## Ga7AlSb8 in F-43m
r2SCAN+rVV10 results
rms displacement along one axis at 298 K (Ga): 0.107 Å
rms displacement along one axis at 298 K (Al): 0.106 Å
rms displacement along one axis at 298 K (Sb): 0.099 Å

## tetragonal AlHg2AgTe4 in No. 121
r2SCAN+rVV10 results
rms displacement along one axis at 298 K (Ag): 0.185 Å
rms displacement along one axis at 298 K (Hg): 0.192 Å
rms displacement along one axis at 298 K (Al): 0.127 Å
rms displacement along one axis at 298 K (Te): 0.140 Å